formula; symmetry; method; theoretical smallest direct gap from G0W0 with spin-orbit coupling [eV]; theoretical G0W0+SOC direct–fundamental gap difference [eV]
Na2SbH; Cmcm; G0W0@r2SCAN (with r2SCAN's spin-orbit coupling added); 2.37; 0.06
AgNbCl6; R-3, No. 148; G0W0@r2SCAN (with r2SCAN's spin-orbit coupling added); 2.60; 0.00
KCaI3; Pnma, No. 62; G0W0@r2SCAN (with r2SCAN's spin-orbit coupling added); 6.35; 0.00
demicheleite-(Br) (BiSBr); -; G0W0@r2SCAN (with r2SCAN's spin-orbit coupling added); 2.30; 0.05
CsAuF3; I4/mmm, No. 139; G0W0@r2SCAN (with r2SCAN's spin-orbit coupling added); 1.67; 0.02
Li4LaAsI4; I4/mmm, No. 139; G0W0@r2SCAN (with r2SCAN's spin-orbit coupling added); 0.50; 0.00
CsRbBr5Cl; Pmn21, No. 31; G0W0@r2SCAN (with r2SCAN's spin-orbit coupling added); 4.69; 0.09
CaHgCl4; I41/a, No. 88; G0W0@r2SCAN (with r2SCAN's spin-orbit coupling added); 4.95; 0.00